Simulation summary

At the LAK on r2SCAN geometries level, an O atom (bonded to 2 Ga and 1 Zn at 1.81 to 2.00 Å) in a-InGaZnO4 (low density, 5.24 g/cc) (quenched structure 8, no defects) (remark: such values missed their lab check; a learned potential made the glass) shows a quadrupole coupling C_Q of ¹⁷O of 4.83 MHz.